DFT results

With transition-state theory on optB88-vdW//r2SCAN+rVV10 (no better than guessing on published processes), we obtain for the initial uptake of MoF6 with no inhibitor on bare Ru(0001) surface versus an amorphous Si3N4 surface with 4.3 NH2 per nm² and 4.3 NH per nm² (precursor at 10 Pa) (remark: r2SCAN+rVV10 missed its lab check on sticking probabilities; first steps on ideal surfaces, not a film's selectivity; one patch of a glass that a learned potential made; the limits are for a further step that takes 1 s or no time; the slab has a lower form; this approach missed its lab check on selectivity) a log10 uptake-rate ratio, Ru(0001) over Si3N4, at 400 °C (lower bound) of 0.4, a log10 uptake-rate ratio, Ru(0001) over Si3N4, at 550 °C (lower bound) of -2.7, an upper estimate of log10 of the uptake rate on Ru(0001) relative to Si3N4 at 400 °C of 1.8 and an upper estimate of log10 of the uptake rate on Ru(0001) relative to Si3N4 at 550 °C of 2.4.